Simulation summary

[DFT (r2SCAN)] As3GeSe4Y8 (R-3m, no. 166): 4d-projected local density of states at the Fermi level per eV per yttrium atom = 0.50, 4s-projected local density of states at the Fermi level per eV per germanium atom = 0.002, 4p-projected local density of states at the Fermi level per eV per germanium atom = 0.10, 4s-projected local density of states at the Fermi level per eV per arsenic atom = 0.003, 4p-projected local density of states at the Fermi level per eV per arsenic atom = 0.070, 4p-projected local density of states at the Fermi level per eV per selenium atom = 0.067
[hybrid DFT (HSE06)] Rb2U3ZrO12 (R-3m): theoretical minimum direct band gap = 3.78 eV, theoretical Eg^SOC = 3.21 eV, theoretical smallest direct gap including spin–orbit coupling (SOC) = 3.27 eV
[DFT (r2SCAN)] AlAu2GaLa (P4/nmm, no. 129): DOS(EF) = 0.53 per eV per atom
[DFT (r2SCAN)] Ag4LaY5 (P4/mmm, no. 123): color coordinate L* = 79, CIELAB a* = 0.00, CIELAB yellow-blue coordinate b* = 8, C* (CIELAB color) = 8
[DFT (r2SCAN)] Ir2La6NiRh (R3, no. 146): optical absorption per unit volume of a small spherical particle in water between 400 and 700 nm = 14 μm²/μm³, optical absorption per unit volume of a small spherical particle in water between 700 and 1350 nm = 6.2 μm²/μm³
[r2SCAN+rVV10] Ag2BaRbTe4 (I4mm, no. 107): electric field gradient Vzz at Ba = 2.21 ×10²¹ V/m², EFG asymmetry (Ba) = 0.00, abs(CQ) for Ba = 12.6 MHz, highest Ba NQR frequency = 6.31 MHz
[r2SCAN+rVV10] S2Se4TiV2 (P3m1, no. 156): occupied S 3p band center relative to the Fermi level = -3.09 eV
[hybrid DFT (HSE06)] C2N4Si (Pn-3m, no. 224): theoretical energy band gap = 5.57 eV
[r2SCAN+U] AgPuRuO6 (C2/c): Ag 4d electron count per atom (filled states) = 9.4, centre of gravity of the occupied Ag 4d states with respect to the top of the valence band = -3.04 eV, Pu 6d electron count per atom (filled states) = 1.4, centre of gravity of the occupied Pu 6d states with respect to the top of the valence band = -4.38 eV, Pu 5f electron count per atom (filled states) = 4.8, centre of gravity of the occupied Pu 5f states with respect to the top of the valence band = -1.85 eV
[DFT (r2SCAN)] CuGa5Ru4 (P4/mmm, no. 123): elastic tensor component C11 = 292 GPa, elastic tensor component C12 = 156 GPa, elastic tensor component C13 = 144 GPa, elastic tensor component C33 = 309 GPa, elastic tensor component C44 = 93.7 GPa, elastic tensor component C66 = 102 GPa
[r2SCAN+U+rVV10] CsMgVBr6 (C2): magnetic moment = 0.22 μB/atom
[r2SCAN+rVV10 shifted to the HSE06 gap] C8H15N3O2S (P-1, no. 2): refractive index at 589 nm at 58° to the c axis = 1.57, index of refraction at 35° to the b-axis for a wavelength of 589 nm = 1.87, refractive index at 589 nm at 39° to the c axis = 1.91
[DFT (r2SCAN)] AlBaGe (P-6m2, no. 187): real part of the relative permittivity at 633 nm = 11, imaginary part of the relative permittivity at 633 nm = 13
[DFT (r2SCAN)] Li7NpO6 (R3, no. 146): density of states effective mass for electrons = 23 m_0, effective density of states in the conduction band at 300 K = 2.8e+21 cm⁻³, energy offset of the next same-spin conduction band = 0.00 eV, energy of the opposite-spin conduction band minimum above the CBM = 0.53 eV, effective mass of holes = 19 m_0, effective hole mass for density of states calculations = 18 m_0
[DFT (r2SCAN)] Na2NpO6V (C2/m, no. 12): formation energy relative to the convex hull = 114 meV atom⁻¹, E_coh = 5.45 eV atom⁻¹, mass density = 5.94 g/cm3, SOC-corrected formation energy = -2.659 eV atom⁻¹
[DFT (r2SCAN)] Ni3Se2Sn2 (R-3m, no. 166): B0 = 77 GPa